Calculated properties

Compound  Space group  Case  Functional  Result
ε-Co₃N  -  Zn_Co, 1 in every 18 substituted  GGA-PBEsol  DOS within ~0.4 eV of E_F 1.195 states/eV per atom; spin polarization near the Fermi level -40.19 %; total spin moment per cell 12.28 μ_B; maximum spin magnetic moment on a single atom 0.901 μ_B
ScCoFeSi2  I-4m2  Os substituting for Fe, 1 in 5  HSE  DOS within ~0.4 eV of E_F 0.322 states/eV per atom
intermetallic Au₆AgSn₈  R3̄  -  rev-vdW-DF2  DOS within ~0.4 eV of E_F 0.400 states/eV per atom
NbMoPt2Al4  Pmm2  -  GGA-PBEsol  DOS within ~0.4 eV of E_F 0.676 states/eV per atom
PdTe₂ (palladium telluride)  P3̄m1  Cl_Te, 1 in every 36 substituted  HSE  DOS within ~0.4 eV of E_F 0.388 states/eV per atom
intermetallic CrAl₇  Fm3̄m  -  mBEEF  DOS within ~0.4 eV of E_F 0.378 states/eV per atom; spin polarization near the Fermi level 3.61 %; maximum spin magnetic moment on a single atom 3.507 μ_B
intermetallic Mo₃Al₈  C2/m  Fe_Mo (12-fold site), 1 in every 9 substituted  r²SCAN  DOS within ~0.4 eV of E_F 0.187 states/eV per atom; spin polarization near the Fermi level 7.66 %; total spin moment per cell 1.994 μ_B; maximum spin magnetic moment on a single atom 2.212 μ_B
intermetallic CaMg₄Ag₂  P4₂/mnm  -  HSE03  DOS within ~0.4 eV of E_F 0.342 states/eV per atom
Al3C  R-3m  -  HSEsol  DOS within ~0.4 eV of E_F 0.213 states/eV per atom
W3MoC4  P-6m2  neutral Mo vacancy, 32-atom cell  DFT-LDA  DOS within ~0.4 eV of E_F 0.240 states/eV per atom
Zr₂Ir₆B (zirconium iridium boride)  P4/mmm  -  GGA-PBEsol  DOS within ~0.4 eV of E_F 0.389 states/eV per atom
intermetallic IrPt  P4/nmm  Cu_Ir, 1 in every 16 substituted  HISS  DOS within ~0.4 eV of E_F 0.652 states/eV per atom